4H-silicon carbide, pair made of a vanadium atom occupying a Si lattice site and a Sc atom occupying a Si lattice site, 4H polytype, charge 0, on the Si site with 4 C at 1.88 to 1.89 Å and the Si site with 4 C at 1.89 to 1.90 Å, atom: V with 4 C at 1.83 to 1.96 Å, part of the defect / r2SCAN ΔSCF (remark: such values missed their lab check, which had only other elements) / core-level V 2p binding-energy shift relative to vanadium (V, not a vacancy) on Si's site at charge +1 -0.71 eV / V 2p shift, initial-state part, referenced to the vanadium (V, not a vacancy) on Si site defect in charge state +1 -0.74 eV / final-state (screening) contribution to the V 2p core-level shift relative to substitutional vanadium (V, not a vacancy) on the Si site at charge +1 0.03 eV